Simulation summary

Task: estimate the a collision-limit estimate on ωB97M(2)//PBE0-D3(BJ) result for the gas-phase reaction AlH2(OtBu) → AlH(OtBu) + H (remark: not checked against measurements).
Answer: log10 of an upper bound on the high-pressure rate constant in s⁻¹ (200 °C) -22.3, log10 of an upper bound on the high-pressure rate constant in s⁻¹ (300 °C) -15.5 and log10 of an upper bound on the high-pressure rate constant in s⁻¹ (400 °C) -10.7